Calculations on an O atom (bonded to 1 Ga and 3 Zn; 3.01 Å from the defect) at interstitial H (charge +1; as a hydroxyl; nearest metals Zn at 2.3 Å, Ga at 2.5 Å, Zn at 2.5 Å, In at 2.7 Å and Ga at 2.9 Å) in amorphous In-Ga-Zn oxide (In:Ga:Zn = 2:1:2) with r2SCAN meta-GGA (remark: such values missed their lab check; a learned potential made the glass) yield a ¹⁷O QCC (C_Q) of 3.09 MHz and an asymmetry parameter η of the electric field gradient tensor of 0.73.